Q: What does PBE+D3(BJ) give for AlB<sub>3</sub>As<sub>4</sub> (Imm2, no. 44)?
A: The crystallographic density D<sub>x</sub> is 3.866 g/cc, the mean distance to the closest neighbouring atom is 2.012 Å, the length of lattice vector a is 3.514 Å, the b-axis lattice constant is 13.98 Å, the c lattice constant is 6.278 Å and the mean first-shell distance at the As site is 2.015 Å.

Task: estimate the LDA result for AlInN2 (R-3m) (+1.5% uniaxial strain along [0001]).
Answer: mean transverse strain ε<sub>trans</sub> -0.251 %

Q: What does PBE give for MnFePtNi (Pmmm) (+1.6% uniaxial strain along [100])?
A: The length of lattice vector a is 3.717 Å, the b-axis lattice constant is 3.745 Å, the c lattice constant is 3.771 Å, the crystallographic density D<sub>x</sub> is 11.53 g/cc, the mean distance to the closest neighbouring atom is 2.638 Å and the d<sub>min</sub>(Mn–first shell) is 2.638 Å.

Task: estimate the PBEsol result for La<sub>3</sub>InSi (Pm-3m, no. 221).
Answer: incompressibility 41 GPa

Q: What does LDA give for Hg<sub>2</sub>SnSe<sub>2</sub>Te (I4/mmm, no. 139)?
A: The volume is 25 Å3/atom.

Experiment gives CoTe2 (Pnnm) a formation enthalpy of -19.5 kcal/mol (measured at 603-723 K, corrected to 298 K with estimated heat capacity change, emf cell).
Q: What does r2SCAN give for orthorhombic cobalt ditelluride (Pnnm, no. 58) (remark: doubtful: it includes the strain energy of another functional's geometry)?
A: The ΔH<sub>f</sub> is -0.1 eV atom⁻¹.

Q: What does PBE+D3(BJ) give for GaAl2N3 (P3m1) (+1.5% biaxial strain in the (10-10) plane, other dimensions held) (remark: doubtful)?
A: The hole conductivity effective mass (directional harmonic mean) is 0.553 m_0.

Task: estimate the PET-OMat-S+D3(BJ) (machine-learned potential) result for ordered In<sub>0.5</sub>Ga<sub>0.5</sub>S (P-6m2, no. 187) (ε<sub>biax</sub> = +1.5% in the (0001) plane).
Answer: volume 24 Å3/atom

In the lab, Mg (hcp, P63/mmc) shows a shear modulus of 17.3 GPa (polycrystal) and a Young's modulus of 45 GPa (298 K).
Task: estimate the PBE result for face-centered cubic magnesium.
Answer: N(E) within ~0.2 eV of E<sub>F</sub> 0.478 states/eV per atom, isotropic shear modulus μ (Hill approximation) 15.01 GPa, VRH-averaged elastic modulus E 39.51 GPa, C11 45.82 GPa, C12 30.82 GPa and C44 23.81 GPa

Q: What does LDA give for Li<sub>3</sub>Ti<sub>2</sub>Zn<sub>3</sub> (P4mm, no. 99) (keeping the Li<sub>3</sub>Mn<sub>2</sub>Zn<sub>3</sub> lattice)?
A: The N(E) within ~0.2 eV of E<sub>F</sub> is 1.051 states/eV per atom and the maximum spin magnetic moment on a single atom is 0.001 Bohr magnetons.

Q: What does r2SCAN give for Si<sub>2</sub>CGe (P3m1, no. 156) (-1.2% [0001] uniaxial strain)?
A: The mean transverse strain ε<sub>trans</sub> is 0.224 %.

Task: estimate the PBEsol result for ZrNbSi<sub>4</sub> (C2/m, no. 12).
Answer: N(E) within ~0.4 eV of E<sub>F</sub> 0.393 states/eV per atom